Calculations on K$_{9}$Sb$_{3}$H$_{5}$Br [P1, triclinic] (start: r²SCAN) with GW (G₀W₀@r2SCAN) yield a calculated VBM–CBM gap of 3.59 eV.